First-principles data

We ran v2-sregTM on NbW<sub>2</sub>AlN<sub>4</sub> (space group P3m1) and found that its electronic density of states near the Fermi level (within about 0.2 eV) is 0.413 states/eV per atom.

We ran HSE06 on Y<sub>4</sub>Ga<sub>2</sub>SnGe<sub>3</sub> (space group Cm) and found that its V/N is 22.5 A^3/atom.

When WNi<sub>2</sub>Cu (space group P4/mmm) is calculated with LDA, the formation energy is -0.02 eV per atom.

When a film, in (110) orientation, of ZrPd<sub>2</sub>In (about 7 Å thick, with Al for the outermost In) is calculated with PBEsol (remark: doubtful), the electronic density of states near the Fermi level (within about 0.2 eV) is 0.669 states/eV per atom.

When Va<sub>Ca</sub> (q = 0) in calcium zirconium hexafluoride (CaZrF<sub>6</sub>) (space group Cmme) (32-atom cell, from the pure elements) is calculated with PET-OMat-S (machine-learned potential), the formation enthalpy is 13.79 eV.

When Cs<sub>2</sub>KIrF<sub>6</sub> (space group Fm-3m) is calculated with PBEsol, the V/N is 18.5 A^3/atom.

When In<sub>3</sub>GaPSb<sub>3</sub>(010) surface (space group Cm) (4.4 Å film) is calculated with HSE06, the computed E<sub>g</sub> (direct) is 2.088 eV.

When Ru<sub>2</sub>ZnO<sub>6</sub>(101) surface (space group P4<sub>2</sub>/mnm) (8.1 Å film) is calculated with r2SCAN, the work function Φ is 6.47 eV.

When Zn substituting for Si in reidite (ZrSiO4) (space group I41/a) (1 in 8) is calculated with PBEsol, the net spin magnetization integrated over the cell is 2 μ_B and the max. atomic spin moment m<sub>s</sub> is 0.238 μ_B.

We ran LDA on TiMo3 (space group P21/m) (remark: doubtful: it includes the strain energy of another functional's geometry) and found that its formation energy is -0.15 eV per atom.

When a neutral Mo vacancy in CuMoO4 (space group Cmcm) (36-atom cell) is calculated with r2SCAN, the net spin magnetization integrated over the cell is 10 μ_B and the max. atomic spin moment m<sub>s</sub> is 0.969 μ_B.

When the (11-20) surface of InAl3P2As2 (space group R3m) (4.0 Å film) is calculated with r2SCAN, the E<sub>vac</sub> − E<sub>CBM</sub> is 3.59 eV.

When Bi<sub>3</sub>TeS<sub>2</sub> (space group P-3m1) is calculated with HISS, the computed occupied-unoccupied gap is 0.017 eV.

We ran LDA+U on an atomically thin sheet of orthorhombic copper metagermanate (2 layers) (remark: not the ground state) and found that its max. atomic spin moment m<sub>s</sub> is 0.657 μ_B.

We ran OFR2 on Ni<sub>i</sub> (q = 0) in Ni<sub>2</sub>Cu<sub>4</sub>Al<sub>9</sub> (space group P-3m1) (45-atom cell, from the pure elements) (remark: doubtful: it includes the strain energy of another functional's geometry) and found that its formation enthalpy is -0.94 eV.

When a neutral Cl interstitial in CsCdVCl6 (space group P312) (27-atom cell) is calculated with r2SCAN+D3(BJ), the net spin magnetization integrated over the cell is 5 μ_B and the max. atomic spin moment m<sub>s</sub> is 1.748 μ_B.

When Ti<sub>4</sub>InGeN<sub>2</sub>(11-20) surface (space group P-6m2) (4.5 Å film) is calculated with vdW-DF3-opt1 (remark: doubtful: it includes the strain energy of another functional's geometry), the surface energy is 2.09 J m⁻².

When Ga<sub>In</sub> in Pd<sub>7</sub>In (space group Fm-3m) (1 in 4) is calculated with r2SCAN+SOC, the substitution energy E<sub>sub</sub> is 0.05 eV.

We ran PBEsol+DMFT on Zr3NbGa2C2 (space group P3m1) and found that its maximum long-time d-shell magnetic moment in the paramagnetic phase is 0.092 μ_B, its largest instantaneous d-shell magnetic moment is 1.696 μ_B and its quasiparticle mass enhancement factor m*/m<sub>b</sub> is 1.030.

We ran r2SCAN on Ca<sub>4</sub>SnTe<sub>5</sub> (space group I4/mmm) and found that its a is 4.517 angstrom and its cell length c is 32.04 angstrom.

We ran MACE-MPA-0 (machine-learned potential) on PbCdOCl<sub>2</sub>(010) surface (space group P2<sub>1</sub>/c) (12.1 Å film) and found that its surface energy is 0.11 J m⁻².

When Va<sub>O</sub> (q = 0) (site 2 of 8) in Mg<sub>4</sub>CdZn<sub>3</sub>O<sub>8</sub> (space group P3m1) (48-atom cell, from the pure elements) is calculated with HSE06 (remark: doubtful: it includes the strain energy of another functional's geometry), the formation enthalpy is 4.82 eV.

When TaMo(110) surface (space group P4mm) (6.8 Å film) is calculated with HSE06, the work function Φ is 4.73 eV.

When Sr<sub>Ca</sub> in CaNi<sub>3</sub>Si<sub>2</sub> (space group P6/mmm) (1 in 6) is calculated with HSE06, the electronic density of states near the Fermi level (within about 0.4 eV) is 0.418 states/eV per atom.

We ran PBEsol on Zn<sub>Mg</sub> in Ca<sub>3</sub>Mg<sub>2</sub>Ag (space group P4/mmm) (1 in 8) and found that its substitution energy E<sub>sub</sub> is -0.09 eV.

We ran HSE06 on Va<sub>Pd</sub> (q = 0) in Sc<sub>2</sub>PdZn<sub>5</sub> (space group P2<sub>1</sub>/m) (32-atom cell, from the pure elements) (remark: doubtful: it includes the strain energy of another functional's geometry) and found that its formation enthalpy is 1.73 eV.

We ran PBEsol+DMFT on Ti<sub>7</sub>Rh (space group Immm) and found that its computed band gap E<sub>g</sub> is 0.00 eV.

When La<sub>5</sub>TaNbO<sub>12</sub> (space group C2) is calculated with MACE-MPA-0 (machine-learned potential), the G<sub>H</sub> is 48.25 GPa, the Hill-averaged Young's modulus is 128.6 GPa, the highest zone-center phonon frequency of the computed cell is 636.4 cm^-1, the energy relative to the composition-weighted average of La<sub>5</sub>Nb<sub>2</sub>O<sub>12</sub> and La<sub>5</sub>Ta<sub>2</sub>O<sub>12</sub> in their C2/m forms is -9.852 meV atom⁻¹, the Poisson's ratio (Hill) is 0.333 and the longitudinal wave velocity of the polycrystalline aggregate is 5.476 km/s.

We ran PBEsol on Pt<sub>Co</sub> in CoNi<sub>3</sub>Al<sub>4</sub> (space group C2/m) (1 in 4) and found that its a is 5.722 angstrom, its cell length b is 11.56 angstrom, its cell length c is 2.861 angstrom, its mean distance between the dopant and its 8 nearest neighbours is 2.558 angstrom and its change in average atomic volume is 1.753 %.

When CaMnFeGe<sub>2</sub>(100) surface (space group I-4m2) (3.9 Å film) is calculated with PET-OMat-S (machine-learned potential), the surface energy is 1.21 J m⁻².

When orthorhombic Pt<sub>3</sub>Si(001) surface (13.8 Å film) is calculated with PBEsol, the computed band gap E<sub>g</sub> is 0.00 eV.

We ran SG4 on Te substituting for Se (next to 3 Cd and 1 Mg) in MgCd6ZnSe8 (space group P-42m) (1 in 16) and found that its computed largest energy gap near the Fermi level is 0.805 eV and its computed occupied-unoccupied gap is 0.805 eV.